r2SCAN gives In2Si2O7 in C2/m, No. 12 an average total dielectric constant (electronic + ionic) of 8.6, an average polar optical phonon (POP) energy of 67 meV and a mean phonon frequency of 57 meV.